Within r²SCAN, monoclinic FePSe (P21/c) is found to have a mean Bader charge (Fe) of 0.47 e, a mean Bader charge (P) of -0.11 e and a mean Bader charge (Se) of -0.36 e.
inverse perovskite Sr3GeO (Pnma) was studied in r2SCAN+rVV10, where its electrons per atom (filled shells, Ge 4s) equals 1.7, its band centre from the valence band top (filled shells, Ge 4s) equals -7.33 eV, its electrons per atom (filled shells, Ge 4p) equals 4.4, its band centre from the valence band top (filled shells, Ge 4p) equals -1.11 eV, its electrons per atom (filled shells, O 2p) equals 5.4 and its band centre from the valence band top (filled shells, O 2p) equals -4.18 eV.
wurtzite-stannite CZTS was studied in r²SCAN, where its distance to the next valence band equals 0.04 eV.
C6H18Cl2N2O2Zn (P21) was studied in r2SCAN+rVV10, where its calculated least direct gap equals 5.29 eV.
Within r²SCAN, tetragonal intermetallic SrRhPdSn2 (P4/nmm) is found to have an interband ε2 (3 eV) of 5.8 and an interband ε2 (5 eV) of 6.2.
tetragonal CsCaAs (cesium calcium arsenide) (P4/nmm) was studied in HSE, where its calculated band gap equals 2.3 eV.
tetragonal Sc2MnIr3Si4 (scandium manganese iridium silicide) (P-4m2) was studied in r²SCAN, where its magnetic moment equals 0.0 μB/atom.
Within r²SCAN, orthorhombic intermetallic Zr5TiIn6 (Immm) is found to have a shear modulus of 54.3 GPa, a Young's modulus of 138 GPa, a Poisson ratio of 0.27, a density of 7.67 g/cm³, a hydrostatic bulk modulus of 98.2 GPa and a universal anisotropy index of 0.84.